Computed values

gas-phase reaction e + CHF₂CH₂ → CHF₂CH + H⁺ + 2e, parent molecule: 2,2-difluoroethyl radical | ωB97M-V//ωB97X-D3(BJ) (remark: not checked against measurements) | thermochemical onset at 0 K 18.19 eV
a-InGaZnO₄ (cooling rate 270 K/ps), O atom (bonded to 2 In and 1 Zn; 2.76 Å from the defect) at an O vacancy (charge +2; the missing O was bonded to 2 In and 1 Ga; nearest metals In at 2.6 Å, In at 2.6 Å, Zn at 2.8 Å, In at 2.9 Å and Ga at 3.1 Å) | HSE06 on r2SCAN geometries (remark: such values missed their lab check; a learned potential made the glass) | ¹⁷O quadrupole coupling constant (C_Q) 6.15 MHz
zinc-blende GaP (space group F4̄3m), phosphorus–gallium divacancy (VP–VGa), charge +2, spin 1, about Cs symmetry, nucleus: P with 4 Ga at 2.36 to 2.37 Å, 3.87 Å from the atom with the most spin | HSE06 (remark: the isotropic part lacks core polarization) | smallest-magnitude principal value of the ³¹P hyperfine tensor 7.88 MHz | ³¹P hyperfine parameter A_yy (principal value of intermediate magnitude) 8.25 MHz | largest-magnitude principal value of the ³¹P hyperfine tensor 30.8 MHz
the reaction CH3CH(CH3)NHCCH* → CH3CH(CH3)NCCH* + H* on Co/Si-terminated CoSi(100) | optB88-vdW//rev-vdW-DF2 (remark: the same calculation in rev-vdW-DF2 missed its lab check) | activation energy from the adsorbed reactant 0.86 eV | transition-state energy relative to the gas-phase reactant -1.97 eV